Simulation summary

At the PBE level, MnFeAsCl (P3m1) (at 4 GPa) shows a mean carrier speed at the Fermi energy of 2.755 10⁵ m/s and a maximum local spin moment of 3.990 Bohr magnetons. According to PBE, IrCo (R-3m) (-2.4% biaxial strain in the (0001) plane, other dimensions held) has an electronic DOS in a window of about ±0.4 eV centered on the Fermi energy of 1.210 states/eV per atom and a maximum local spin moment of 1.376 Bohr magnetons. At the PBE+D3(BJ) level, NbWSe4 (P-6m2) (-2.4% biaxial strain in the (0001) plane) shows a lowest optical phonon frequency at Γ (imaginary shown as negative) of 27.55 cm-1. According to r²SCAN+D3(BJ), zinc-blende gallium(III) phosphide has a compression modulus of 91 GPa. As measured, it has a bulk modulus of 88 GPa (293 K). At the PBE level, ScCrH2 (Pmmm) (on the lattice of ScVH2) shows an electronic DOS in a window of about ±0.2 eV centered on the Fermi energy of 0.581 states/eV per atom, a mean carrier speed at the Fermi energy of 2.824 10⁵ m/s, a spin polarisation near the Fermi level of -1.19 % and a maximum local spin moment of 2.291 Bohr magnetons. At the TPSS level, Ba3BPO7 (P63mc) shows a directionally averaged hole effective mass (harmonic mean) of 1.943 m₀. At the PBE level, fluorite-type nickel disilicide (-4.5% uniaxial strain along [001]) shows a calculated electronic band gap of 0.00 eV. At the PBEsol level, ordered Sn0.25Si0.25Ge0.5 (P3m1) (P3m1 order with 33% unlike pairs) shows a configurational energy relative to the ordered P3m1 structure containing 17% unlike pairs of 0.278 meV per atom.